## BiSbSTe₂ (space group #160), free-standing 2D crystal, 3 ML
PET-MAD-S 1.6+D3(BJ) (machine-learned potential) results
cleavage energy: 0.39 J/m2

## HfSiO4 (space group P21), B substituting for Si (site 1 of 2), 1 in 4
HSE06 hybrid DFT results
computed widest gap near the Fermi level: 4.038 eV
computed gap between filled and empty levels: 1.837 eV
net spin moment of the cell: 1 μB
largest spin moment on one atom: 0.344 μB
observed: undoped HfSiO4 (amorphous): band gap 6.0 eV